Simulation summary

r²SCAN gives BiPdY [P6_3/mmc, No. 194] (nonmagnetic calculation) a formation energy of -0.9 eV/atom.

r²SCAN gives Al3Ti(116) [I4/mmm, No. 139] a surface energy of 1.7 J/m2.

HSE predicts that α-B6O has a calculated least direct gap of 2.81 eV.

r2SCAN+U predicts that TaTiFeO6(110) [P4_2nm, No. 102] has a surface energy of 0.8 J/m2.

r²SCAN gives Ni7Mn [P4/mmm, No. 123] a bulk modulus of 202 GPa.

HSEsol gives OsAl2 [I4/mmm] a calculated least direct gap of 2.09 eV, a calculated band gap with spin-orbit coupling of 1.02 eV, a density of 9.99 g/cm³ and an energy above competing phases of -106 meV/atom.

r²SCAN gives Al2K2As2O7(0001) [P-3m1, No. 164] a surface energy of 0.2 J/m2.

HSE predicts that ZrSnO4 [P2/c] has a calculated least direct gap of 5.42 eV.

r²SCAN gives BeTi4N2 [Cmcm, No. 63] a calculated band gap of 0.0 eV.

r²SCAN gives BaSrO2 [R-3m] a density of 5.57 g/cm³, an energy above competing phases of 23 meV/atom and a cohesive energy of 5.21 eV/atom.

r²SCAN gives HfTi3N [Pmn21] a formation energy of -0.8 eV/atom.

r²SCAN predicts that V2U2O11 [P2_1/c, No. 14] has a magnetic moment of 0.0 μB/atom.

r²SCAN predicts that AlB2-type TiB2 [P6/mmm] has a magnetic moment of 0.0 μB/atom.

r²SCAN predicts that MnHf2Si2 [C2/m, No. 12] has a largest atomic moment of 2.60 μB, a magnetisation of 0.00 T, a size of the spin polarisation at Fermi level of 0.00 % and a lead of parallel spins over the best other order of -10 meV per magnetic atom.

r2SCAN+rVV10 gives SiAsS [P-1, No. 2] a formation energy of -0.4 eV/atom.

r2SCAN+DMFT at 600 K, paramagnetic predicts that NiGdO3 [Pnma, No. 62] has a largest instantaneous local moment along one axis by DMFT of 1.36 μB, a paramagnet's largest lasting local moment along one axis by DMFT of 0.60 μB and a gap of the paramagnet by DMFT of 0.0 eV.

r²SCAN predicts that NiFe2B [I-4, No. 82] has a formation energy of -0.2 eV/atom.

r²SCAN gives InNbHf2(111) [Fm-3m, No. 225] a work function of 3.9 eV.

diffusion Monte Carlo on cohesion (with LDA's fixed nodes, against r2SCAN+rVV10) gives thortveitite-type Y2Si2O7 a correction by diffusion Monte Carlo to the cohesive energy of -0.04 eV per atom.

HSE predicts that SnMgO3 [Pm-3m, No. 221] has a calculated least direct gap of 3.67 eV.

r²SCAN predicts that PbCo6La12 [Im-3, No. 204] has a largest atomic moment of 0.94 μB, a magnetisation of 0.01 T, a size of the spin polarisation at Fermi level of 1 % and a lead of parallel spins over the best other order of -17 meV per magnetic atom.

r²SCAN gives chalcopyrite CuGaSe2 [I-42d] a bulk modulus of 70 GPa. In the lab, it shows a bulk modulus of 71 GPa (chalcopyrite).

r²SCAN gives ThCo2Ni3 [Cmmm] a magnetic moment of 0.6 μB/atom.

r²SCAN predicts that CuPd6Te [C2/m, No. 12] has a calculated band gap of 0.0 eV.